HSE06 hybrid DFT predicts that interstitial H in amorphous In-Ta oxide (In:Ta = 5:1) (mean over 4 sites with 2 In around the site) (remark: a learned potential made the glass; probably too shallow; leaves out levels buried in the valence band) has a filled Kohn-Sham level of H relative to the conduction band minimum (charge -1) of -2.27 eV.